* Si dangling bond (backed by three Si) with added O near the interface of SiO2 on Si0.75Ge0.25(001) strained to Si, in the Si0.75Ge0.25, 0.8 Å away from interface 2: HSE06 (remark: one site in one model; the site was built around H, so may be tight; a lower structure may be missing; the passivant also bonds to other atoms; not checked against measurements) dissociation energy for release of a free O atom, defect charge q = -1 in both initial and final states 5.99 eV, energy released on binding a free O atom when E_F lies at the top of the Si0.75Ge0.25 valence band 5.31 eV, oxygen binding energy referenced to the isolated atom (Fermi energy at the center of the Si0.75Ge0.25 bandgap, positive if favorable) 5.77 eV, binding energy with respect to free atomic oxygen for a Fermi level at the Si0.75Ge0.25 conduction-band edge (positive means favourable) 5.99 eV
* gas-phase ligand exchange Pt(CH3)3Cp + GeH4 → PtH(CH3)2Cp + GeH3CH3: ωB97M-V//ωB97X-D3(BJ) Eckart transmission coefficient for the highest-energy transition state at 100 °C 1, Eckart transmission coefficient for the highest-energy transition state at 200 °C 1, Eckart transmission coefficient for the highest-energy transition state at 300 °C 1, Eckart transmission coefficient for the highest-energy transition state at 400 °C 1
* Pt diffusing along the Σ11 (113)[1-10] STGB of fcc Ir: r²SCAN (remark: this method missed its lab check) energy of substitutional Pt above the most favourable Pt configuration there 0.00 eV, E(Pt_Ir + V_Ir pair) − E(most stable Pt state there) 1.27 eV
* amorphous indium-gallium oxide (1:2 In:Ga), O atom (bonded to 1 In and 2 Ga; 2.54 Å from the defect) at interstitial H (charge -1; as H on metal; nearest metals Ga at 1.6 Å, Ga at 2.2 Å, Ga at 2.6 Å, In at 2.8 Å and Ga at 3.1 Å): LAK on r2SCAN geometries (remark: such values missed their lab check; a learned potential made the glass; usually not the lowest form at this charge) ¹⁷O quadrupole coupling constant (C_Q) 5.22 MHz
* wurtzite GaN [P63mc], Sn on Ga's site next to a vacancy of Ga, charge 0, spin 1, about Cs symmetry: PBEsol on HSE06 geometries combined contribution of all gallium atoms to the net spin magnetisation 0.01 electrons, combined contribution of all nitrogen atoms to the net spin magnetisation 1.99 electrons, combined contribution of all tin atoms to the net spin magnetisation 0.00 electrons
* the reaction Rh(CH2CHCHCH2)(Cp)* → Rh(Cp)* + CH2CHCHCH2* on Rh(211) precovered with 7.3 CO per nm², 1.78 nm² cell: r2SCAN+rVV10//rev-vdW-DF2 (remark: the same calculation in rev-vdW-DF2 missed its lab check on clean surfaces' barriers; the saddle has no imaginary mode on a rigid slab; a lower path may have been missed; the slab's lower magnetic state isn't used) transition-state energy relative to the adsorbed reactant 0.10 eV, transition-state level on the energy profile, with the gas-phase reactant as zero -3.52 eV
* monoclinic HfO2, S–C defect pair (S(O)–C(O)), charge -1, spin 1/2, on the O site with 4 Hf at a mean 2.20 Å and the O site with 3 Hf at a mean 2.08 Å, about C1 symmetry, nucleus: C with 4 Hf at 2.17 to 2.26 Å and 1 S at 2.39 Å, part of the defect and with the most spin: DD-PBE0 on HSE06 geometries (remark: this charge is never the stable one) ¹³C Fermi contact term a 46.3 MHz, axial component b of the carbon-13 hyperfine tensor (A∥ = a + 2b) 45.1 MHz, integrated spin magnetization in the atom's Voronoi volume 0.497 electrons
* SrTiO3 in the amorphous state, reaction Sr-O + H2 → Sr-H + H-O of one molecule with one Sr-O bond, for cleavage of one typical Sr–O bond of length 2.36 Å, Sr center bound to 8 O, departing O bound to 1 Ti and 3 Sr, angles at O of 102°, 110° and 118° to the bond: rev-vdW-DF2 on r2SCAN+rVV10 geometries (remark: not checked against measurements; a learned potential made the glass; the search is unsure in glasses with a metal) energy of the molecular precursor state relative to the gas-phase molecule plus the empty glass 0.16 eV